Compound  Case  Theory  Remark  Energy relative to 0.875 rock-salt MgO + 0.125 wurtzite BeO [meV per formula unit]
superlattice of alternating (110) layers of rock-salt MgO and BeO  alternating 7 and 1 cation planes, zero stress  HSE06 on r²SCAN+rVV10 geometries  not checked against measurements  126.9